When CrTiCN [Cm, no. 8] (-1.5% biaxial strain in the (001) plane) is calculated with GGA-PBEsol, the net moment is 0.00 μB per atom.
We ran PBE+U on Ba2Lu2Mn4O11 [Cmmm, no. 65] and found that its net moment is 0.84 μB per atom.